Computed values

Th3As2 in Pnma, nonmagnetic calculation | r2SCAN | V/N 28 Å³ per atom
FePt2Cu in Cmmm | r2SCAN | V/N 14 Å³ per atom
Pr2AlSb4 in P-4m2 | r²SCAN+rVV10 | V/N 29 Å³ per atom
BaCoWO6 in P312 | r²SCAN+U | V/N 14 Å³ per atom
AsP in P213 | PBE | V/N 22 Å³ per atom
NaBiTe2 in R-3m | HSE06 | computed minimum direct band gap 1.88 eV
LiAlSi4O10 in P2 | DD-r²SCANH | computed band gap 10.1 eV
GaMoO3 in R3c | r²SCAN+U | formation enthalpy -2.0 eV per atom
RhVO4 in Cmcm, element: Li | r²SCAN+U | largest strain induced by full lithium uptake 2.3 % | average Li intercalation voltage 2.34 V | specific capacity Q at full Li insertion 119 mAh/g
CoNi4Si in Amm2 | r2SCAN | maximum atomic magnetic moment μ_max 1.69 μ_B | spontaneous magnetization 0.58 T | unsigned degree of spin polarisation at E_F 46 % | min(E_non-FM) − E_FM 22.7 meV per magnetic atom
RbAgO2 in Cmcm | r²SCAN+rVV10 | bulk modulus B_0 34 GPa
Na2BeGeO4 in Pc | r2SCAN | magnetic moment 0.0 μ_B/atom